CH₃CH(CH₃)OH* dissociating to CH₃CH(CH₂)OH* + H* on Ru(0001) at 3.1 Me-amd/nm², 1.59 nm² cell, Me-amd: N,N'-dimethylacetamidinate by harmonic transition-state theory on r2SCAN+rVV10//rev-vdW-DF2 (remark: the same calculation in rev-vdW-DF2 missed its lab check on clean surfaces' barriers; the barrier may be too high, as the path starts above the reactants' lowest state; may be too fast, as any rise to the separated fragments isn't counted) → log10 of the forward rate constant in s⁻¹ (200 °C) -0.1, log10 of the forward rate constant in s⁻¹ (300 °C) 1.8, log10 of the forward rate constant in s⁻¹ (400 °C) 3.1, log10 of the reaction probability per collision from the gas (300 °C, if the layer doesn't block it) -10.3
tetragonal P42/nmc Hf₀.₅Zr₀.₅O₂ with Sn substituting 6.25% of the cations, epitaxial constraint: polar phase (111), biaxial strain +2%, orientation of lowest energy for this phase, 1 SQS, Hf₁₅Zr₁₅Sn₂O₆₄ by LDA (remark: not checked against measurements; the tetragonal cell is distorted, and is tetragonal only on average) → shortest edge of the pseudocubic cell 5.048 Å, middle edge of the pseudocubic cell 5.056 Å, longest edge of the pseudocubic cell 5.173 Å